DFT results

At the vdW-DF3-opt1 level, LaPdAl₅ (space group P4/mmm, #123) shows a density of states within about 0.2 eV of the Fermi level of 0.416 states/eV per atom, a shear modulus (Hill average) of 52.79 GPa, a Young's modulus (Hill average) of 130.3 GPa, an elastic constant C11 of 168.5 GPa, an elastic constant C12 of 30.57 GPa and an elastic constant C13 of 41.35 GPa.

At the rVV10 level, MnRu₂PdCo₂ (space group P4mm, #99) (remark: not the ground state) shows a density of states within about 0.2 eV of the Fermi level of 1.397 states/eV per atom, a spin polarisation near the Fermi level of -3.32 %, a shear modulus (Hill average) of 91.51 GPa, a Young's modulus (Hill average) of 233.6 GPa, an elastic constant C11 of 294.4 GPa and an elastic constant C12 of 53.62 GPa.

At the r2SCAN+SOC level, MgScIr₄ (space group F4̄3m, #216) shows a density of states within about 0.2 eV of the Fermi level of 0.876 states/eV per atom.

At the DFT-LDA level, CoPtIr₂Si₄ (space group Pm, #6) shows a density of states within about 0.2 eV of the Fermi level of 0.256 states/eV per atom.

At the GGA-PBEsol level, MgTiN₂ (space group I4₁/amd, #141) shows a density of states within about 0.2 eV of the Fermi level of 0.028 states/eV per atom.

According to SOGGA, Zr₂Mo₂CN₃ (space group Imm2, #44) (-0.5% axial strain in the [010] direction) has a density of states within about 0.2 eV of the Fermi level of 0.458 states/eV per atom.

According to r²SCAN, Cr₃Au₅ (space group Cmmm, #65) (remark: not the ground state) has a density of states within about 0.2 eV of the Fermi level of 0.456 states/eV per atom, a spin polarisation near the Fermi level of 30.20 % and a largest spin moment on one atom of 3.928 μB.

According to GGA-PBEsol, SmSF (space group P4/nmm) has a density of states within about 0.2 eV of the Fermi level of 2.958 states/eV per atom, a spin polarisation near the Fermi level of 99.01 % and a largest spin moment on one atom of 5.118 μB.